First-principles data

gas-phase reaction SiMe2(NMe2)2 + HF → SiMe2F(NMe2) + HNMe2 by transition-state theory on ωB97M-V//PBE0-D3(BJ) (remark: not checked against measurements; the barrier from the reactants' complex may be much higher) → common logarithm of the pseudo-unimolecular rate constant in s⁻¹ at 200 °C with the co-reactant at 100 Pa 1.0, common logarithm of the pseudo-unimolecular rate constant in s⁻¹ at 300 °C with the co-reactant at 100 Pa 1.2, common logarithm of the pseudo-unimolecular rate constant in s⁻¹ at 400 °C with the co-reactant at 100 Pa 1.3
gas-phase reaction SnEt4 + H2O → SnEt3(OH) + C2H6 by transition-state theory on ωB97M(2)//PBE0-D3(BJ) (remark: not checked against measurements; the barrier from the reactants' complex may be much higher) → common logarithm of the pseudo-unimolecular rate constant in s⁻¹ at 200 °C with the co-reactant at 100 Pa -13.6, common logarithm of the pseudo-unimolecular rate constant in s⁻¹ at 300 °C with the co-reactant at 100 Pa -10.7, common logarithm of the pseudo-unimolecular rate constant in s⁻¹ at 400 °C with the co-reactant at 100 Pa -8.6
gas-phase reaction SiEt4 + NH3 → SiEt3(NH2) + C2H6 by transition-state theory on ωB97M(2)//PBE0-D3(BJ) (remark: not checked against measurements; the barrier from the reactants' complex may be much higher) → common logarithm of the pseudo-unimolecular rate constant in s⁻¹ at 200 °C with the co-reactant at 100 Pa -22.8, common logarithm of the pseudo-unimolecular rate constant in s⁻¹ at 300 °C with the co-reactant at 100 Pa -18.3, common logarithm of the pseudo-unimolecular rate constant in s⁻¹ at 400 °C with the co-reactant at 100 Pa -15.1
gas-phase reaction WOCl4 + HF → WOFCl3 + HCl by transition-state theory on ωB97M-V//PBE0-D3(BJ) (remark: not checked against measurements; the barrier from the reactants' complex may be much higher) → common logarithm of the pseudo-unimolecular rate constant in s⁻¹ at 200 °C with the co-reactant at 100 Pa 0.2, common logarithm of the pseudo-unimolecular rate constant in s⁻¹ at 300 °C with the co-reactant at 100 Pa 0.6, common logarithm of the pseudo-unimolecular rate constant in s⁻¹ at 400 °C with the co-reactant at 100 Pa 1.0
gas-phase reaction In(NEtMe)3 + H2S → In(NEtMe)2(SH) + HNEtMe by transition-state theory on PBE0-D3(BJ)//ωB97M-V (remark: not checked against measurements; the reactants first form a complex; the barrier from the reactants' complex may be much higher) → common logarithm of the pseudo-unimolecular rate constant in s⁻¹ at 200 °C with the co-reactant at 100 Pa 5.9, common logarithm of the pseudo-unimolecular rate constant in s⁻¹ at 300 °C with the co-reactant at 100 Pa 5.2, common logarithm of the pseudo-unimolecular rate constant in s⁻¹ at 400 °C with the co-reactant at 100 Pa 4.6
gas-phase reaction SiMe2(NMe2)2 + NH3 → SiMe2(NH2)(NMe2) + HNMe2 by transition-state theory on ωB97M(2)//PBE0-D3(BJ) (remark: not checked against measurements; the barrier from the reactants' complex may be much higher) → common logarithm of the pseudo-unimolecular rate constant in s⁻¹ at 200 °C with the co-reactant at 100 Pa -13.8, common logarithm of the pseudo-unimolecular rate constant in s⁻¹ at 300 °C with the co-reactant at 100 Pa -11.0, common logarithm of the pseudo-unimolecular rate constant in s⁻¹ at 400 °C with the co-reactant at 100 Pa -9.1
the gas-phase reaction RuCp2 + NH3 → RuCp(NH2) + CpH by transition-state theory on PBE0-D3(BJ) (remark: not checked against measurements; the saddle lies below the separated products; the barrier from the reactants' complex may be much higher) → common logarithm of the pseudo-unimolecular rate constant in s⁻¹ at 200 °C with the co-reactant at 100 Pa -22.7, common logarithm of the pseudo-unimolecular rate constant in s⁻¹ at 300 °C with the co-reactant at 100 Pa -17.0, common logarithm of the pseudo-unimolecular rate constant in s⁻¹ at 400 °C with the co-reactant at 100 Pa -13.6
gas-phase reaction SiH3(NsBu2) + HF → SiH2F(NsBu2) + H2 by transition-state theory on ωB97M-V//PBE0-D3(BJ) (remark: not checked against measurements; the barrier from the reactants' complex may be much higher) → common logarithm of the pseudo-unimolecular rate constant in s⁻¹ at 200 °C with the co-reactant at 100 Pa -9.7, common logarithm of the pseudo-unimolecular rate constant in s⁻¹ at 300 °C with the co-reactant at 100 Pa -7.6, common logarithm of the pseudo-unimolecular rate constant in s⁻¹ at 400 °C with the co-reactant at 100 Pa -6.1
gas-phase reaction Bi(OiPr)3 + H2O → Bi(OH)(OiPr)2 + iPrOH by transition-state theory on PBE0-D3(BJ) (remark: not checked against measurements; the barrier from the reactants' complex may be much higher) → common logarithm of the pseudo-unimolecular rate constant in s⁻¹ at 200 °C with the co-reactant at 100 Pa 0.9, common logarithm of the pseudo-unimolecular rate constant in s⁻¹ at 300 °C with the co-reactant at 100 Pa 1.2, common logarithm of the pseudo-unimolecular rate constant in s⁻¹ at 400 °C with the co-reactant at 100 Pa 1.4
gas-phase reaction Pt(MeCp)Me3 + NH3 → Pt(MeCp)Me2(NH2) + CH4 by transition-state theory on ωB97M(2)//PBE0-D3(BJ) (remark: not checked against measurements; the barrier from the reactants' complex may be much higher) → common logarithm of the pseudo-unimolecular rate constant in s⁻¹ at 200 °C with the co-reactant at 100 Pa -21.2, common logarithm of the pseudo-unimolecular rate constant in s⁻¹ at 300 °C with the co-reactant at 100 Pa -17.0, common logarithm of the pseudo-unimolecular rate constant in s⁻¹ at 400 °C with the co-reactant at 100 Pa -14.1
gas-phase reaction HfMe4 + H2O → HfMe3(OH) + CH4 by transition-state theory on PBE0-D3(BJ) (remark: not checked against measurements; a structure keeps a stray imaginary mode; the reactants first form a complex; the barrier from the reactants' complex may be much higher) → common logarithm of the pseudo-unimolecular rate constant in s⁻¹ at 200 °C with the co-reactant at 100 Pa 3.8, common logarithm of the pseudo-unimolecular rate constant in s⁻¹ at 300 °C with the co-reactant at 100 Pa 3.7, common logarithm of the pseudo-unimolecular rate constant in s⁻¹ at 400 °C with the co-reactant at 100 Pa 3.7
gas-phase reaction SiH2(NMe2)2 + NH3 → SiH(NH2)(NMe2)2 + H2 by transition-state theory on PBE0-D3(BJ) (remark: not checked against measurements; the barrier from the reactants' complex may be much higher) → common logarithm of the pseudo-unimolecular rate constant in s⁻¹ at 200 °C with the co-reactant at 100 Pa -12.7, common logarithm of the pseudo-unimolecular rate constant in s⁻¹ at 300 °C with the co-reactant at 100 Pa -10.1, common logarithm of the pseudo-unimolecular rate constant in s⁻¹ at 400 °C with the co-reactant at 100 Pa -8.4
gas-phase reaction Co(MeCp)2 + HF → Co(MeCp)F + MeCpH by transition-state theory on CCSD(T)//PBE0-D3(BJ) (remark: not checked against measurements; the saddle lies below the separated products; a ground state's spin is unsure; a large T1 diagnostic; the products need a change of spin; the barrier from the reactants' complex may be much higher) → common logarithm of the pseudo-unimolecular rate constant in s⁻¹ at 200 °C with the co-reactant at 100 Pa -10.1, common logarithm of the pseudo-unimolecular rate constant in s⁻¹ at 300 °C with the co-reactant at 100 Pa -7.8, common logarithm of the pseudo-unimolecular rate constant in s⁻¹ at 400 °C with the co-reactant at 100 Pa -6.2
gas-phase reaction Ta(OEt)5 + H2 → TaH(OEt)4 + EtOH by transition-state theory on r2SCAN-D4//PBE0-D3(BJ) (remark: not checked against measurements; the saddle lies below the separated products) → common logarithm of the pseudo-unimolecular rate constant in s⁻¹ at 200 °C with the co-reactant at 100 Pa -8.2, common logarithm of the pseudo-unimolecular rate constant in s⁻¹ at 300 °C with the co-reactant at 100 Pa -6.1, common logarithm of the pseudo-unimolecular rate constant in s⁻¹ at 400 °C with the co-reactant at 100 Pa -4.7
gas-phase reaction Sn(OEt)4 + H2O → Sn(OH)(OEt)3 + EtOH by transition-state theory on ωB97M(2)//PBE0-D3(BJ) (remark: not checked against measurements; the saddle lies below the separated products; the reactants first form a complex; the barrier from the reactants' complex may be much higher) → common logarithm of the pseudo-unimolecular rate constant in s⁻¹ at 200 °C with the co-reactant at 100 Pa 2.6, common logarithm of the pseudo-unimolecular rate constant in s⁻¹ at 300 °C with the co-reactant at 100 Pa 2.5, common logarithm of the pseudo-unimolecular rate constant in s⁻¹ at 400 °C with the co-reactant at 100 Pa 2.5
gas-phase reaction WO2Br2 + SiH4 → WO2HBr + SiH3Br by transition-state theory on ωB97M-V//PBE0-D3(BJ) (remark: not checked against measurements) → common logarithm of the pseudo-unimolecular rate constant in s⁻¹ at 200 °C with the co-reactant at 100 Pa -9.2, common logarithm of the pseudo-unimolecular rate constant in s⁻¹ at 300 °C with the co-reactant at 100 Pa -7.1, common logarithm of the pseudo-unimolecular rate constant in s⁻¹ at 400 °C with the co-reactant at 100 Pa -5.6
the gas-phase reaction TiCp(NMe2)3 + HF → TiCpF(NMe2)2 + HNMe2 by transition-state theory on r2SCAN-D4//PBE0-D3(BJ) (remark: not checked against measurements; the reactants first form a complex; the barrier from the reactants' complex may be much higher) → common logarithm of the pseudo-unimolecular rate constant in s⁻¹ at 200 °C with the co-reactant at 100 Pa 5.5, common logarithm of the pseudo-unimolecular rate constant in s⁻¹ at 300 °C with the co-reactant at 100 Pa 4.8, common logarithm of the pseudo-unimolecular rate constant in s⁻¹ at 400 °C with the co-reactant at 100 Pa 4.3
the gas-phase reaction TiCp2Me2 + SiH4 → TiCp2HMe + SiH3Me by transition-state theory on ωB97M(2)//PBE0-D3(BJ) (remark: not checked against measurements) → common logarithm of the pseudo-unimolecular rate constant in s⁻¹ at 200 °C with the co-reactant at 100 Pa -11.0, common logarithm of the pseudo-unimolecular rate constant in s⁻¹ at 300 °C with the co-reactant at 100 Pa -8.9, common logarithm of the pseudo-unimolecular rate constant in s⁻¹ at 400 °C with the co-reactant at 100 Pa -7.4
gas-phase reaction W(OMe)6 + H2O → W(OH)(OMe)5 + MeOH by transition-state theory on CCSD(T)//PBE0-D3(BJ) (remark: not checked against measurements; the barrier from the reactants' complex may be much higher) → common logarithm of the pseudo-unimolecular rate constant in s⁻¹ at 200 °C with the co-reactant at 100 Pa -6.2, common logarithm of the pseudo-unimolecular rate constant in s⁻¹ at 300 °C with the co-reactant at 100 Pa -4.9, common logarithm of the pseudo-unimolecular rate constant in s⁻¹ at 400 °C with the co-reactant at 100 Pa -4.0
gas-phase reaction MoMe6 + H2O → MoMe5(OH) + CH4 by transition-state theory on PBE0-D3(BJ) (remark: not checked against measurements; the barrier from the reactants' complex may be much higher) → common logarithm of the pseudo-unimolecular rate constant in s⁻¹ at 200 °C with the co-reactant at 100 Pa -4.6, common logarithm of the pseudo-unimolecular rate constant in s⁻¹ at 300 °C with the co-reactant at 100 Pa -3.4, common logarithm of the pseudo-unimolecular rate constant in s⁻¹ at 400 °C with the co-reactant at 100 Pa -2.6
gas-phase reaction Rh(acac)(cod) + H2 → RhH(cod) + Hacac, acac: acetylacetonato, cod: 1,5-cyclooctadiene by transition-state theory on ωB97M(2)//PBE0-D3(BJ) (remark: not checked against measurements; the saddle lies below the separated products; oxidative addition wasn't searched) → common logarithm of the pseudo-unimolecular rate constant in s⁻¹ at 200 °C with the co-reactant at 100 Pa -9.9, common logarithm of the pseudo-unimolecular rate constant in s⁻¹ at 300 °C with the co-reactant at 100 Pa -6.5, common logarithm of the pseudo-unimolecular rate constant in s⁻¹ at 400 °C with the co-reactant at 100 Pa -4.9
the gas-phase reaction TiEt4 + H2S → TiEt3(SH) + C2H6 by transition-state theory on CCSD(T)//PBE0-D3(BJ) (remark: not checked against measurements; the barrier from the reactants' complex may be much higher) → common logarithm of the pseudo-unimolecular rate constant in s⁻¹ at 200 °C with the co-reactant at 100 Pa -2.1, common logarithm of the pseudo-unimolecular rate constant in s⁻¹ at 300 °C with the co-reactant at 100 Pa -1.5, common logarithm of the pseudo-unimolecular rate constant in s⁻¹ at 400 °C with the co-reactant at 100 Pa -1.0
the gas-phase reaction Rh(thd)(C2H4)2 + H2 → RhH(C2H4)2 + Hthd, thd: 2,2,6,6-tetramethyl-3,5-heptanedionato by transition-state theory on ωB97M-V//PBE0-D3(BJ) (remark: not checked against measurements; the saddle lies below the separated products; oxidative addition wasn't searched) → common logarithm of the pseudo-unimolecular rate constant in s⁻¹ at 200 °C with the co-reactant at 100 Pa -8.7, common logarithm of the pseudo-unimolecular rate constant in s⁻¹ at 300 °C with the co-reactant at 100 Pa -6.4, common logarithm of the pseudo-unimolecular rate constant in s⁻¹ at 400 °C with the co-reactant at 100 Pa -4.7
gas-phase reaction Ti(C5Me5)(OMe)3 + HF → Ti(C5Me5)F(OMe)2 + MeOH by transition-state theory on PBE0-D3(BJ) (remark: not checked against measurements; the reactants first form a complex; the barrier from the reactants' complex may be much higher) → common logarithm of the pseudo-unimolecular rate constant in s⁻¹ at 200 °C with the co-reactant at 100 Pa 4.2, common logarithm of the pseudo-unimolecular rate constant in s⁻¹ at 300 °C with the co-reactant at 100 Pa 3.8, common logarithm of the pseudo-unimolecular rate constant in s⁻¹ at 400 °C with the co-reactant at 100 Pa 3.6